Au in Fm-3m, Zn migration by the vacancy mechanism, path: the lowest for long-range travel, on Au's site, paired with a vacancy of Au; RPBE (remark: a rival form or path lies close; the same calculation in PBEsol missed its lab check); migration volume (positive if pressure raises the barrier) 2.6 Å^3; biaxial strain sensitivity of the activation energy for migration, (111) plane, tension positive, signed minimum over orientations -23 meV/%; strain derivative of the migration barrier for biaxial strain in the (111) plane (tensile positive), maximum over orientations 5 meV/%; lowest (signed) strain coefficient of the migration energy among orientations, under uniaxial tension along [100] -30 meV/%; (∂Em/∂ε)_max over orientations, uniaxial stress along [100], tension positive 13 meV/%